reaction (CH3)2NNH2* → N(CH3)2* + NH2* on Rh(111) precovered with 2.5 Me-amd per nm², 1.57 nm² cell, Me-amd: N,N'-dimethylacetamidinate; rev-vdW-DF2; r‡(N–N), breaking bond: 2.00 Å; imaginary frequency of the transition state (magnitude, rigid slab): 216 cm-1; net Bader charge of the adsorbate at the transition state: -0.10 e; ZPE difference between transition state and initial state: -0.11 eV